With r²SCAN+rVV10, from the Fermi surface, we obtain for hexagonal BeHfSi in P63/mmc a mean plasma energy ħω_p of 2.82 eV. Calculations on orthorhombic PtBa4 in Cmmm with r²SCAN+rVV10, from the Fermi surface yield a mean plasma energy ħω_p of 2.06 eV. With r²SCAN, from the Fermi surface, we obtain for tetragonal ThLiSb2 in I4/mmm a mean plasma energy ħω_p of 3.28 eV. With r²SCAN+rVV10, from the Fermi surface, we obtain for orthorhombic Ni27Sm12Sb20 in Pmm2 a mean plasma energy ħω_p of 2.65 eV. Calculations on cubic In2LiS4 in Fd-3m with r²SCAN+rVV10, from the Fermi surface yield a mean plasma energy ħω_p of 1.60 eV. Calculations on SrCaGa4 in P6/mmm with r²SCAN, from the Fermi surface yield a mean plasma energy ħω_p of 3.97 eV. With r²SCAN+rVV10, from the Fermi surface, we obtain for tetragonal Y5LaCa2Te8 in P4/mmm a mean plasma energy ħω_p of 4.52 eV. With r²SCAN, from the Fermi surface, we obtain for hexagonal Os2Pa in P63/mmc a mean plasma energy ħω_p of 2.55 eV. With r²SCAN, from the Fermi surface, we obtain for rhombohedral ordered Mg0.25Zn0.75Au in R3 a mean plasma energy ħω_p of 6.30 eV. With r²SCAN+rVV10, from the Fermi surface, we obtain for cubic In2PtLi in Fm-3m a mean plasma energy ħω_p of 7.39 eV. With r²SCAN, from the Fermi surface, we obtain for hexagonal Ti3Li2Sb3 in P63/mcm a mean plasma energy ħω_p of 0.90 eV. With r²SCAN, from the Fermi surface, we obtain for δ-tungsten mononitride a mean plasma energy ħω_p of 8.55 eV. Calculations on pyrite-type SiP2 in Pa-3 with r²SCAN, from the Fermi surface yield a mean plasma energy ħω_p of 2.81 eV. With r²SCAN, from the Fermi surface, we obtain for tetragonal Mo2Ti in I4/mmm a mean plasma energy ħω_p of 6.10 eV. With r²SCAN, from the Fermi surface, we obtain for NaCa2 in P-3m1 a mean plasma energy ħω_p of 3.29 eV. Calculations on cubic In3CsF6 in Fm-3m with r²SCAN+rVV10, from the Fermi surface yield a mean plasma energy ħω_p of 1.08 eV.